Calculated properties

## Cu<sub>2</sub>Pt<sub>2</sub>Sr<sub>5</sub>Sb<sub>4</sub>Cl<sub>2</sub> (0001) (R-3m, no. 166)
r2SCAN+rVV10 results
surface energy: 0.17 J/m2

## technetium mononitride (110) (Pm-3m, no. 221)
r2SCAN meta-GGA results
surface energy: 1.61 J/m2

## TiV<sub>2</sub>Ru<sub>2</sub> intermetallic (I4/mmm, no. 139), (103) slab
r2SCAN meta-GGA results
surface energy: 2.83 J/m2

## La<sub>3</sub>Pd<sub>3</sub>O<sub>11</sub> (lanthanum palladium oxide) (Pn-3, no. 201), (111) slab
r2SCAN meta-GGA results
surface energy: 1.37 J/m2

## Ti2GeSi3 (Pmmn), (113) surface
r2SCAN meta-GGA results
surface energy: 1.51 J/m2

## BeZn2Si3As6 (I-42d), (105) surface
r2SCAN meta-GGA results
remark: may be polar
surface energy: 0.90 J/m2

## Al<sub>3</sub>NiBeBO<sub>8</sub> (100) (Pmc2<sub>1</sub>, no. 26)
r2SCAN+U results
surface energy: 1.43 J/m2

## La<sub>23</sub>RuO<sub>48</sub> (100) (Pm, no. 6)
r2SCAN meta-GGA results
remark: may be polar
surface energy: 0.77 J/m2